Simulation summary

Al randomly substituted for Ru in ruthenium aluminide (RuAl) (No. 221) (6.1 per 100 lattice sites, or 12% of the Ru sites) was studied in GGA-PBEsol, where its typical distance from Ru to the nearest Ru equals 2.97 Å, its typical distance from Ru to the nearest Al equals 2.50 Å and its typical distance from Al to the nearest Al equals 2.71 Å.